Simulation summary

Compound & Symmetry & Functional & Result \\
\hline
C13H15FN2O3 & P-1 & r2SCAN+rVV10 & EFG V$_{zz}$ (F) 26.5 ×10²¹ V/m²; EFG asymmetry (F) 0.02 \\
monoclinic As$_2$O$_2$Cl$_6$ & P2$_1$/c, No. 14 & r2SCAN+rVV10 & ∂E$_g$/∂p -0.6 meV/GPa; calculated dE_g/d ln V 0.01 eV; calculated volume deformation potential of the minimum direct band gap 0.59 eV; bulk modulus B 11.3 GPa \\